Computed values

ScRh2CoB in #123, manganese-on-rhodium substitution (Mn_{Rh}), 1 in 12 by HSE06 => electronic DOS in a window of about ±0.4 eV centered on the Fermi energy 0.223 states/eV per atom, spin polarization P close to the Fermi level 1.47 %, total magnetic moment per cell 10.58 μ_B, highest spin moment of any atom 2.855 μ_B
Li2TaBiO6 in #146 by r²SCAN => lattice parameter a 5.212 angstrom, unit-cell parameter c 14.01 angstrom
Y5Zr3N8 in R-3m, neutral N vacancy (next to 4 Y and 2 Zr), 32-atom cell, from the pure elements by r2SCAN+D3(BJ)-ATM => E_f 4.54 eV
Rh5Sn in #12 by r²SCAN => enthalpy of formation -0.13 eV per atom
Pt4Cu5 in I4/mmm, (001) surface, 3.8 Å film by MEAM (force field) => γ_surf 1.86 J m-2
ordered In0.5Ga0.5Sb in #26, (010) surface, 7.7 Å film by HSE06 (remark: doubtful: it includes the strain energy of another functional's geometry) => γ_surf 0.40 J m-2
Cu11Sb3 in Pm, neutral Sb-on-Cu antisite (site 1 of 11), 28-atom cell, Cu-rich by PBEsol => E_f 1.52 eV
Pd6SnTe2 in #157, chlorine-on-tellurium substitution (Cl_{Te}), 1 in 12 by PBEsol => substitution energy 0.77 eV